r2SCAN+rVV10 gives tetrakis(dimethylamido)hafnium adsorbed on a full inhibitor layer of phenylphosphonic acid (bound by PhPO3H2 + OH* → PC6H5O3* + H* + H2O; 3.3 per nm²), less one molecule per cell, on a-HfO₂ with an OH site density of 6.7 sites/nm² (in-plane cell area 1.19 nm²) (remark: one patch of a glass that a learned potential made) a shortest distance from the molecule's Hf to an inhibitor's H of 2.96 Å, a height of the precursor's Hf above the undisturbed layer's top heavy atom of 0.0 Å and a net Bader charge of the adsorbed molecule of 0.01 e.